First-principles data

crystal, space group, functional, bulk modulus [GPa], experimental value
PdNi3P2, "P-62m, No. 189", r²SCAN, 197, -
ordered Hf0.5Zr1.5Re3Zn, "P3m1, No. 156", r²SCAN, 225, -
silver indium sulfide (AgInS2), "P63mc, No. 186", r²SCAN, 71, "AgInS2 (chalcopyrite, I-42d): bulk modulus 54.1 GPa"
manganese(III) sulfate (Mn2(SO4)3), "P-1, No. 2", r²SCAN+U+rVV10, 54, -